We ran rev-vdW-DF2 on subsurface interstitial Si under the Al/Ru-terminated RuAl(110) surface (1.3 Si atoms/nm², most stable site 2.15 to 4.3 Å deep) (remark: metastable, as a structure with a displaced host atom lies over 1 eV lower) and found that its Si height above the topmost atoms of the clean surface is -4.25 angstrom, its minimum Si–Al interatomic distance is 2.15 angstrom, its minimum Si–Ru interatomic distance is 2.17 angstrom and its Bader charge on Si is 0.14 e.
We ran rev-vdW-DF2 on Si adsorbed on Al-terminated Al₃Ti(110) (lowest-energy site at a coverage of 1.4 Si/nm²) (remark: metastable, as a structure with a displaced host atom lies lower) and found that its Si height above the topmost atoms of the clean surface is 0.93 angstrom, its minimum Si–Al interatomic distance is 2.45 angstrom and its Bader charge on Si is -1.42 e.